formula, symmetry, functional, remark, heat of formation [eV atom⁻¹], measured
Zr3Fe2Cu, P4/mmm, PBEsol, -, -0.21, -
fluorite-type SnO2, Fm-3m, HSE06, -, -1.43, "SnO2 (tetragonal, P42/mnm): formation enthalpy = -577.6 kJ/mol (298.15 K)"
Pb3CGe2, P-4m2, r2SCAN-L, doubtful: it includes the strain energy of another functional's geometry, 0.72, -
TaZr2Se4Te2, P3m1, r2SCAN+D3(BJ), -, -1.06, -
FeRh2Ga3, P4/mmm, r²SCAN, -, -0.44, -
Ni5Mn2Sb, I4/mmm, MACE-MPA-0 (machine-learned potential), -, -0.08, -
SrCd2F6, C2/m, BEEF-vdW, doubtful: it includes the strain energy of another functional's geometry, -2.86, -
TiNb2Sn, P42/mmc, PET-OMat-S (machine-learned potential), -, -0.21, -
PtB, R-3m, r2SCAN-L, doubtful: it includes the strain energy of another functional's geometry, -0.12, -
VN2S6, R3, LDA, doubtful: it includes the strain energy of another functional's geometry, -0.06, -
In3Al2Sb5, C2/m, PET-MAD-S 1.6 (machine-learned potential), -, -0.01, -
C2H8ClNOSi, P-1, HSE06+D3(BJ), -, -0.34, -
MoSn2SSe5, P3m1, PET-OMat-S (machine-learned potential), doubtful: it includes the strain energy of another functional's geometry, -0.28, -
MgSiBi2, P4/mmm, optB88-vdW, -, 0.28, -
HfV2TiN2, Pm, r²SCAN, doubtful: the cell's symmetry or starting geometry may have kept it from a lower structure, -1.18, -
CoPd2PtGe8, C2, MS-B86bl, doubtful: it includes the strain energy of another functional's geometry, -0.29, -
LaGa2Sb, P4/mmm, HSE06, doubtful: it includes the strain energy of another functional's geometry, -0.64, -
Ti2Ni6B, Fm-3m, PET-OMat-S (machine-learned potential), -, -0.35, -
Ba4Sn2Sb5, P2/m, PET-OMat-S (machine-learned potential), -, -0.70, -
Cu3TeO3F3, R3, PBEsol, -, -1.03, -
Ag3PS4, P-43m, PBEsol, -, -0.15, -
V5Ge, Cmmm, LDA, doubtful: it includes the strain energy of another functional's geometry, -0.19, -
TiPd, P4/nmm, HSE06, doubtful: it includes the strain energy of another functional's geometry, -0.60, -
rock-salt InSe, Fm-3m, RPA@r2SCAN, -, -0.51, "InSe (phase not stated): formation enthalpy = -28.2 kcal/mol (298 K, combustion calorimetry)"